First-principles data

According to PBEsol, the (10-11) surface of mitrofanovite Pt3Te4 (R-3m) (6.9 Å film) has a density of states N(E) averaged over approximately EF ± 0.2 eV of 0.412 states/eV per atom.

According to rSCAN, a (11-20)-oriented surface of GaSrSiH (No. 156) (film thickness 6.3 Å) has an IP of 4.03 eV.

According to PBEsol, a (100)-oriented surface of Ni4WHf (No. 12) (film thickness 15.6 Å) has a surface energy σ of 2.60 J m⁻².

At the PBEsol level, a neutral Ga-on-Al antisite (site 1 of 2) in GaAlP2 (R3m) (under -2.4% of biaxial strain in the (0001) plane ({111} on the underlying cubic axes), 32-atom cell) shows an average outward breathing displacement of the defect's nearest neighbours of -0.004 Å and a largest displacement of a host atom of 0.006 Å.

According to SevenNet-0 (machine-learned potential), the S_Mo[0] defect in VMo2WS8 (No. 44) (24-atom cell, μi = μi(pure element)) (remark: doubtful: it includes the strain energy of another functional's geometry) has a ΔEf of 6.02 eV.

According to PBE+D3, the (11-20) surface of InGa4Sb5 (R3m) (8.8 Å film) has an IP of 4.49 eV.

According to r2SCAN, the (010) surface of Sc2InGaN4 (P21/m) (7.9 Å film) has an IP of 4.10 eV.

At the PBEsol level, the (110) surface of CaYAsS (P4/mmm) (5.7 Å film) shows an E_vac − E_CBM of 3.47 eV.

At the PBE0@PBE level, a (110)-oriented surface of cubic zinc(II) sulfide (film thickness 3.8 Å) shows a calculated smallest valence-to-conduction band gap at the same k-point of 4.755 eV. Measurements on bulk ZnS (β, zincblende, F-43m) find a band gap of 3.84 eV.

At the r2SCAN+SOC level, NbTaBr5Cl3 (No. 1) (remark: doubtful) shows a hole effective mass (harmonic mean over directions) of 9.254 m_e.

At the optB88-vdW level, a (010)-oriented surface of monoclinic hafnium dioxide (No. 14) (film thickness 5.2 Å) shows an IP of 3.98 eV.

At the PBEsol level, a (100)-oriented surface of ZnHg3MgTe5 (No. 44) (film thickness 6.8 Å) shows an E_vac − E_CBM of 4.01 eV.